{"compound": "3C-CSi", "space_group": "F-43m", "system": "phosphorus on the silicon site neighboring interstitial hydrogen, 3C polytype, charge +1, spin 1/2, about C3v symmetry, nucleus: C with 4 Si at 1.86 to 1.89 Å, 4.37 Å from the atom with the most spin, mean of 3 alike", "method": "HSE06 hybrid DFT", "remark": "this charge is never the stable one", "A(¹³C) principal value (smallest in magnitude) [MHz]": 21.0, "¹³C hyperfine principal value A2 (intermediate in magnitude) [MHz]": 21.0, "principal ¹³C hyperfine coupling constant of largest magnitude [MHz]": 25.9, "core-polarization contribution to the ¹³C isotropic hyperfine coupling constant [MHz]": -1.20}
{"compound": "α-Al2O3", "space_group": "R-3c", "system": "hafnium on the aluminum site neighboring an aluminum-site vacancy, charge -1, spin 1/2, about C1 symmetry, nucleus: O with 3 Al at 1.87 to 1.99 Å, with the most spin", "method": "HSE06 hybrid DFT", "oxygen-17 hyperfine interaction tensor eigenvalue closest to zero [MHz]": 70.7, "¹⁷O A-tensor eigenvalue of intermediate magnitude [MHz]": 70.8, "¹⁷O principal hyperfine coupling constant (largest in magnitude) [MHz]": -302, "core-polarisation term of the isotropic ¹⁷O HFCC [MHz]": 104}
{"compound": "Mg,Nb-codoped polar orthorhombic ZrO2 (Pca2₁) with 6.25% Mg and 12.5% Nb on the cation sites", "system": "stress-free, one quasi-random Zr26Nb4Mg2O64 cell, uniform polarization reversal through the tetragonal structure", "method": "r2SCAN+rVV10", "mean distance moved by the anions relative to the cations [Å]": 0.552, "effective charge of an anion over its travel [e]": -1.98}
{"compound": "adsorbate-free anatase TiO2(101)", "system": "ordered monolayer of the thiol C6HF5S (R-SH → RS* + H*, R = pentafluorophenyl, H* on a surface anion), 3.45 molecules per nm², 2 per cell", "method": "rev-vdW-DF2", "remark": "not checked against measurements", "ΔE_rxn per molecule (vs uncoated surface + gas, negative if favourable) [eV]": -0.94, "energy change per unit area on reaction of the gas with the uncoated surface (negative if energy is released) [eV/nm²]": -3.2}
{"compound": "an extra F atom in amorphous WSi2", "system": "in one cell, at the most stable site, with nearby atoms Si 1.65, Si 2.71, Si 2.72 Å away", "method": "r2SCAN meta-GGA", "remark": "a most stable site has a host atom moved to another place, and a lower one may have been missed; a learned potential made the glass", "frequency of the lowest of three localized F vibrations with the host held fixed [cm-1]": 136, "vibrational wavenumber of F in the frozen host (intermediate of three modes) [cm-1]": 277, "vibrational frequency ν_max of F (highest of 3 modes, fixed host) [cm-1]": 587}
{"compound": "AlN in the flat-layer P6_3/mmc-type hexagonal structure (planarity imposed), with Mg on 16.7% and Si on 16.7% of cation sites", "system": "clamped to the wurtzite phase's (0001) plane at +2% biaxial strain, one quasi-random Al32Mg8Si8N48 cell", "method": "DFT (PBEsol)", "remark": "not checked against measurements", "relative energy with respect to the wurtzite film [meV per formula unit]": 263.6}
{"compound": "AlN (P63mc) with O on 1.39% of the N sites (6.7×10²⁰ cm⁻³)", "system": "periodic array of neutral dopants, at the undoped r2SCAN lattice, no spin-orbit coupling", "method": "r2SCAN meta-GGA", "remark": "not checked against measurements; the sampled k-points may miss some valleys", "EF − E_CBM of the pure host at equal electron concentration with a homogeneous compensating background charge [eV]": 0.736}
{"compound": "reaction Ta(NH2)Cp2* → TaCp2(NH)* + H* on N-terminated ε-TaN(10-11)", "method": "optB88-vdW//rev-vdW-DF2", "remark": "this method puts whole depositions too far uphill", "reaction energy relative to isolated adsorbed species, without coadsorbate interactions [eV]": -1.33}
{"compound": "sphalerite TeZn", "system": "zinc-site vacancy neighboring interstitial hydrogen, in its lowest form at each charge", "method": "DD-r2SCAN", "remark": "not checked against measurements", "defect relaxation volume in charge state -1 at EF = E_VBM [Å3]": -7.4, "defect relaxation volume in charge state -1 at EF = E_CBM [Å3]": -24.3, "linear strain dependence of the formation energy under in-plane biaxial tension on (001), defect charge -1, Fermi level pinned at the valence band edge [meV/%]": 21, "strain derivative of the defect formation energy for uniaxial stress along [110] (tensile strain positive), charge state -1, EF at the VBM, minimum over defect orientations [meV/%]": 5, "strain coefficient of the formation energy (tension positive) for uniaxial loading along [110] with free lateral relaxation, most positive over orientations, charge -1, Fermi level at EV [meV/%]": 16}
{"compound": "Hf", "space_group": "P63/mmc", "system": "Cl at a vacancy trap site, Cl next to 5 Hf, including the vacancy's formation, Cl taken from Cl2 gas", "method": "RPBE on rescaled r2SCAN geometries", "remark": "not checked against measurements", "energy of solution ΔE_sol (ZPE not included) [eV]": 1.04, "impurity solution energy after r2SCAN zero-point correction [eV]": 1.08}
{"compound": "2H-MoS2 (space group P63/mmc) with V replacing 3.12% of the Mo atoms (5.8×10²⁰ cm⁻³)", "system": "bulk layered crystal, periodic array of neutral dopants, at the undoped r2SCAN+rVV10 lattice, no spin-orbit coupling", "method": "HSE06 on r2SCAN+rVV10 geometries", "remark": "not checked against measurements", "Fermi level penetration into the valence band (rigid bands of the pure host, same hole density) [eV]": 0.343, "D(EF) for rigid bands of the pure host at matched hole density [per eV per cm³]": 2.7e+21}
{"compound": "Ge dangling-bond defect of the Ge_2O≡Ge type near the interface of GeO2 on Ge(001)", "system": "0.9 Å into the Ge from interface 1, total charge -1, reaction: Ge-H → bare Ge + H in a nearby bond", "method": "HSE06 hybrid DFT", "remark": "one path at one site in one model; more than one step, with one saddle converged; a carrier stays in the bands, so the reacting atoms have another charge; not checked against measurements", "activation barrier in the forward direction [eV]": 2.00, "reverse barrier [eV]": 0.66}
{"compound": "amorphous In-Ga-Zn-O (In:Ga:Zn = 1:1:2)", "system": "Zn atom (bonded to 4 O; 3.07 Å from the defect) at an O vacancy with one H 2.2 Å away (charge -1; as H on metal; the missing O was bonded to 2 Ga and 1 Zn; the metals nearest to the vacant site are Ga at 1.6 Å, Zn at 1.7 Å, Ga at 2.7 Å, Zn at 3.1 Å and Zn at 3.2 Å)", "method": "r2SCAN meta-GGA", "remark": "not checked against measurements; a learned potential made the glass; metals trap two of the electrons, and in HSE06 such forms are almost never as stable as charge +1; includes a lasting rearrangement of the glass; without the cell's charged background, about 0.2 eV higher per unit of positive charge; with the core hole its sign may differ", "initial-state contribution to the Zn 1s binding energy shift from the average over Zn atoms in the defect-free film [eV]": -0.36, "change in the atom's initial-state Zn 1s binding energy on introducing the defect [eV]": -0.25}
{"compound": "aqueous oxidation of the Si-Si bond of Si(AsH2)(SiH3)(OH)-SiH3 (a cluster model of silicon with arsenic) by H2O2", "system": "3 further explicit waters, etchant at 1 mol/L, multistep oxidation", "method": "LC-ωPBE-D3(BJ)/SMD//B3LYP-D4", "remark": "this method missed its lab check; in ωB97M-V/SMD it lies below a neighboring minimum, so is no barrier from that side", "TS2 free energy referenced to the free reactants (H-transfer step, T = 25 °C) [kJ mol⁻¹]": 82.3}
{"compound": "gas-phase ligand exchange NiCp(NO) + Al(CH3)3 → Ni(CH3)(NO) + Al(CH3)2Cp", "method": "transition-state theory with Eckart tunneling on ωB97M-V//ωB97X-D3(BJ)", "remark": "not checked against measurements; in ωB97M-V at 300 °C it's limited by the products' separation, so only an upper bound; spin-contaminated; overstated, as the saddle lies below the reactants", "common logarithm of the high-pressure limiting rate coefficient in cm³ molecule⁻¹ s⁻¹ at 100 °C": -26.8, "common logarithm of the high-pressure limiting rate coefficient in cm³ molecule⁻¹ s⁻¹ at 200 °C": -22.8, "common logarithm of the high-pressure limiting rate coefficient in cm³ molecule⁻¹ s⁻¹ at 300 °C": -20.1, "common logarithm of the high-pressure limiting rate coefficient in cm³ molecule⁻¹ s⁻¹ at 400 °C": -18.3}
{"compound": "the gas-phase ligand exchange WOF4 + Ga(CH3)3 → WO(CH3)F3 + Ga(CH3)2F", "method": "transition-state theory with Eckart tunneling on PW6B95-D3(BJ)//ωB97X-D3(BJ)", "remark": "not checked against measurements; a lower saddle may exist", "common logarithm of the high-pressure limiting rate coefficient in cm³ molecule⁻¹ s⁻¹ at 100 °C": -16.4, "common logarithm of the high-pressure limiting rate coefficient in cm³ molecule⁻¹ s⁻¹ at 200 °C": -16.1, "common logarithm of the high-pressure limiting rate coefficient in cm³ molecule⁻¹ s⁻¹ at 300 °C": -15.8, "common logarithm of the high-pressure limiting rate coefficient in cm³ molecule⁻¹ s⁻¹ at 400 °C": -15.6}
{"compound": "interstitial H near the interface of amorphous Al2O3 on ZnO(11-20)", "system": "1.9 Å into the amorphous Al2O3 from interface 1, bonded to 1 O at charge +1, bonded to 1 Al at charge -1, Fermi level at the VBM of ZnO, against H2 molecules", "method": "HISS", "remark": "one site in one model; not checked against measurements", "E_f (q = +1) [eV]": -3.62, "E_f (q = 0) [eV]": 2.49, "E_f (q = -1) [eV]": 4.71}
{"compound": "polar orthorhombic (Pca21) Hf0.5Zr0.5O2 with Mg on 3.12% of the cation sites and Ta on 6.25% of the cation sites", "system": "stress-free, one quasi-random Zr15Hf14Ta2MgO64 cell, single domain, axis 1 the long one and 3 along the polarization as counted from fluorite", "method": "DFT (PBEsol)", "remark": "not checked against measurements", "d33 [pm/V]": -2.2, "d31 [pm/V]": -3.0, "d32 [pm/V]": -2.3, "d15 [pm/V]": -3.0, "d24 [pm/V]": 8.8, "d33,f (clamped film, along c) [pm/V]": -3.89}
{"compound": "TaC", "space_group": "Fm-3m", "system": "I trapped at a vacancy of Ta, I next to 6 C, including the vacancy's formation, I taken from HI with release of H2, removed Ta referred to the pure element", "method": "PBEsol on rescaled r2SCAN geometries", "remark": "not checked against measurements", "energy of solution ΔE_sol (ZPE not included) [eV]": 9.43, "impurity solution energy after r2SCAN zero-point correction [eV]": 9.45}
{"compound": "Ge vacancy near the interface of pseudomorphic Si on Si0.75Ge0.25(001)", "system": "2.1 Å into the Si0.75Ge0.25 from interface 1, at a site bonded to 4 Si", "method": "HISS", "remark": "one site in one model; one charge is only metastable; the same calculation in HSE06 missed its lab check", "Et − Ev (+2/+1), Si0.75Ge0.25 [eV]": -0.07}
{"compound": "single Zn adatom on monolayer MoSe2", "method": "DFT (PBEsol)", "remark": "the same calculation in r2SCAN+rVV10 missed its lab check on barriers", "lowest-barrier direction's hop activation energy [eV]": 0.047}
{"compound": "the reaction HCHO* → HCO* + H* on Ir(100)", "method": "harmonic transition-state theory on rev-vdW-DF2", "remark": "this method missed its lab check on barriers", "log10(kf/s⁻¹) at 200 °C": 13.0, "log10(kf/s⁻¹) at 300 °C": 13.1, "log10(kf/s⁻¹) at 400 °C": 13.1, "log10(k_rev/s⁻¹) at 300 °C, per site at unit coverages": 5.9, "log10 of the probability of reaction per surface impingement from the gas at 300 °C": 0.0}
{"compound": "first transition state of Si-N bond scission in SiF3-NHSi(CH3)3 (cluster model of SiCN) by acid hydrolysis with H3O⁺ in water", "system": "3 further explicit waters, etchant at 1 mol/L, associative path; at this point: Si-O forms", "method": "B3LYP-D4/C-PCM", "Si(central)–N(leaving) bond length [Å]": 1.701, "magnitude of the unstable-mode frequency [cm-1]": 130, "incipient Si–O bond length [Å]": 2.295, "angle between the incoming and leaving groups at the reaction center [deg]": 82}
{"compound": "CW", "space_group": "P-6m2", "system": "bismuth on the carbon site", "method": "PBEsol on r2SCAN geometries", "remark": "not checked against measurements", "defect formation energy of dissolved Bi, carbon chemical potential from diamond, Bi from its bulk [eV]": 11.45}
{"compound": "Al(CH3)Cl2* → Al(CH3)Cl* + Cl* step on the (001) face of Al/Cu-terminated η2-CuAl, indexed with b < c < a", "method": "harmonic transition-state theory on rev-vdW-DF2", "remark": "this method missed its lab check on barriers", "log10(kf/s⁻¹) at 200 °C": 7.9, "log10(kf/s⁻¹) at 300 °C": 8.8, "log10(kf/s⁻¹) at 400 °C": 9.4, "log10(k_rev/s⁻¹) at 300 °C, per site at unit coverages": 9.9, "log10 of the probability of reaction per surface impingement from the gas at 300 °C": 0.0}
{"compound": "a-Al2O3 on a-InGaZnO4", "system": "O atom (bonded to 3 Ga at 1.88 to 1.98 Å; 2.3 Å from the defect's centre; 4.1 Å into the amorphous InGaZnO4 from the interface) at N on O's site with added H (charge +5; spin moment 1 μB; 3.7 Å into the amorphous InGaZnO4 from the interface) in a stack", "method": "r2SCAN ΔSCF on HSE06 geometries", "remark": "atoms' shifts narrowly missed their lab check; one small model of the interface; the mean of any spin-split line; includes a wider rearrangement of the stack; an unsure alignment; atoms move off their sites", "O 1s core-level shift with respect to the mean binding energy in the interior of a-InGaZnO4 without the defect [eV]": 1.71}
{"compound": "non-crystalline In-Ga oxide of metal composition In:Ga = 2:1", "system": "Ga atom (bonded to 6 O; 3.60 Å from the defect) at an O vacancy (charge 0; the missing O was bonded to 2 In and 1 Ga; nearest metals Ga at 1.5 Å, In at 1.9 Å, In at 2.4 Å, In at 3.2 Å and Ga at 3.3 Å)", "method": "r2SCAN meta-GGA", "remark": "such values missed their lab check; a learned potential made the glass", "⁷¹Ga quadrupolar coupling constant C_Q [MHz]": 19.6, "ηQ": 0.85}
{"compound": "Al-doped, O-deficient tetragonal ZrO2 (P42/nmc) with Al on 12.5% of cation sites and compensating vacancies on 3.12% of O sites", "system": "clamped to the polar phase's (111) plane at -2% biaxial strain, in its own lowest orientation, one quasi-random Zr28Al4O62 cell", "method": "r2SCAN+rVV10", "remark": "the tetragonal cell is distorted, and is tetragonal only on average", "crystallographic density [g/cc]": 5.767, "effective polar phonon frequency [cm-1]": 285}
{"compound": "gas-phase ion-pair formation e⁻ + SeCl(NHtBu) → SeCl⁻ + NHtBu⁺ (rearranged) + e⁻", "method": "ωB97M-V//ωB97X-D3(BJ)", "remark": "not checked against measurements", "thermochemical threshold at 0 K [eV]": 5.03}
{"compound": "amorphous In-Ga oxide (In:Ga = 1:5)", "system": "Ga atom (bonded to 5 O; 3.96 Å from the defect) at an O vacancy holding one H (charge -1; as H on metal; the missing O was bonded to 1 In and 2 Ga; nearest metals In at 1.9 Å, Ga at 2.0 Å, Ga at 2.8 Å, Ga at 3.5 Å and Ga at 3.6 Å)", "method": "r2SCAN meta-GGA", "remark": "not checked against measurements; a learned potential made the glass; it may ionize in a larger cell; metals trap two of the electrons, and in HSE06 such forms are almost never as stable as charge +1; without the cell's charged background, about 0.2 eV higher per unit of positive charge; with the core hole its sign may differ", "initial-state contribution to the Ga 1s binding energy shift from the average over Ga atoms in the defect-free film [eV]": -0.22, "change in the atom's initial-state Ga 1s binding energy on introducing the defect [eV]": -0.24}
{"compound": "aqueous cleavage of the Si-Si bond of SiH2(NH2)-SiH3 (a cluster model of silicon-rich nitride) by water", "system": "3 further explicit waters, in pure water, an alternative to the lowest path found, associative path", "method": "ωB97M-V/C-PCM//B3LYP-D4", "remark": "this method missed its lab check", "ΔG‡ at 25 °C (maximum rise in G from the reactants or any prior minimum) [kJ mol⁻¹]": 77.1}
{"compound": "(101)-oriented α-cristobalite SiO2 with a single-silanol surface concentration of 4.9 × 10¹⁴ cm⁻²", "system": "C atom (in C6H15O6Si; bonded to H, 2 O and C) of the adsorbed product of the step O-Si(OEt)3* + O3 → O-Si(OEt)2(OCHMe-OOOH)* (earlier: Si(OEt)4 binds at O-H and loses OEt as EtOH), coverage 0.61 per nm²", "method": "HSE06 ΔSCF on r2SCAN+rVV10 geometries", "remark": "its lab check passed, but had no case like this; the product may have lower forms", "EB(C 1s) (adsorbate-free surface E_vac = 0, calibrated to one experimental line) [eV]": 294.25}